First-principles data

cubic Ti6InGaSe (F-43m) | r2SCAN+SOC | formation energy referenced to the Fm-3m phases of Ti6Ga2Se and Ti6In2Se: 5.817 meV atom⁻¹